Computed values

Crystal & Symmetry & Case & Method & Density of states within about 0.4 eV of the Fermi energy [states/eV per atom] \\
\hline
Sc5TiAs6 & C2/m, no. 12 & neutral interstitial As (As_i), 36-atom cell & LDA & 0.366 \\